Simulation summary

B33 ZrNi / r²SCAN (remark: metallic, and in good metals electrons carry most of the heat) / Wiedemann–Franz estimate of κe at room temperature 30 W/mK / bulk-to-shear modulus ratio 3.79 / longitudinal wave velocity 5.14 km s⁻¹ / vt 2.27 km s⁻¹ / average elastic wave velocity vm 2.57 km s⁻¹ / Debye temperature θD 300 K / theoretical minimum κL 0.83 W/mK [experiment: Debye temperature 270 K (CrB type)]